Computed values

Compound & Case & Method & Ideal tensile strength σ_ideal [GPa] & ε at σ_max in tension [%] \\
\hline
B2 FeCo & along: 1 0 0 & DFT (PBEsol) & 10.1 & 12 \\